First-principles data

LDA predicts that the Ti-Pt-Pd compound TiPtPd<sub>2</sub> (Cmcm) (remark: doubtful: it includes the strain energy of another functional's geometry) has a heat of formation of -0.8 eV/atom.

r²SCAN gives BaSrAgAuO<sub>4</sub> (P-1) a frequency of the highest optical mode at Γ in the computed cell of 551.0 cm⁻¹ and a mixing energy relative to Sr<sub>2</sub>AgAuO<sub>4</sub> and Ba<sub>2</sub>AgAuO<sub>4</sub> in the C2/m structure of 2.778 meV atom⁻¹.

GGA-PBEsol gives RaPbTeO<sub>6</sub> (P312) a modulus of rigidity (Hill average) of 31.83 GPa, a VRH-averaged elastic modulus E of 84.21 GPa, an elastic constant C<sub>11</sub> of 159.6 GPa, an elastic constant C<sub>12</sub> of 88.20 GPa and an elastic constant C<sub>13</sub> of 45.36 GPa.

PBEsol+SOC predicts that the Ti-Pt-Zn compound TiPtZn (P-3m1) has a near-Fermi-level density of states (DOS, window half-width ≈ 0.2 eV) of 0.396 states/eV per atom.

r²SCAN predicts that ordered Hf<sub>0.25</sub>Zr<sub>0.75</sub>O<sub>2</sub> (C222) has an effective mass of electrons of 0.66 m0.

WC predicts that the Mn-Ga compound MnGa<sub>2</sub> (P6/mmm) has a total magnetic moment per atom of 0.0 μ_B/atom.

LDA gives Li<sub>2</sub>PtH<sub>4</sub> (lithium platinum hydride) (I4/mmm) a computed bandgap energy of 1.5 eV.

LDA predicts that TaTiNb<sub>4</sub>Si<sub>4</sub> (tantalum titanium niobium silicide) (P4/m) (remark: doubtful: it includes the strain energy of another functional's geometry) has a heat of formation of -0.7 eV/atom.

PBEsol+D3(BJ) predicts that SrMg<sub>2</sub>SbBi (P3m1) has a heat of formation of -0.7 eV/atom.

r²SCAN gives the V-Ni compound V<sub>2</sub>Ni (Fmmm) (biaxial ε<sub>∥</sub> = -1%, (010) plane) a volume of 12 Å^3/atom.

GGA-PBEsol gives InGa<sub>5</sub>Al<sub>2</sub>O<sub>12</sub> (indium gallium aluminum oxide) (P1) a volume of 10 Å^3/atom.

r²SCAN gives InAl<sub>4</sub>PSb<sub>4</sub> (I-4) a volume of 28 Å^3/atom.

r2SCAN+rVV10 gives Na3H2At (I4/mmm) (-2% biaxial strain in the (001) plane) a volume of 20 Å^3/atom.

PBEsol+DMFT gives the Ti-Al compound TiAl<sub>2</sub> (Cmmm) (-3% biaxial strain parallel to (100), zero out-of-plane strain) a maximum long-time d-shell magnetic moment in the paramagnetic phase of 0.131 μB, a highest instantaneous on-site magnetic moment of the d electrons of 1.651 μB and a quasiparticle mass renormalization of 1.149.

r2SCAN+rVV10 predicts that Sr<sub>3</sub>Hf<sub>2</sub>PbO<sub>9</sub> (strontium hafnium lead oxide) (P-3m1) has an effective mass of electrons of 0.52 m0.

MACE-MPA-0+D3(BJ) (machine-learned potential) predicts that Al<sub>2</sub>Ga<sub>2</sub>SbAs<sub>3</sub> (Pmm2) (biaxial ε<sub>∥</sub> = +0.75%, (001) plane) has a lowest q = 0 optical phonon frequency ν<sub>opt</sub> (minus sign if imaginary) of 57.98 cm⁻¹.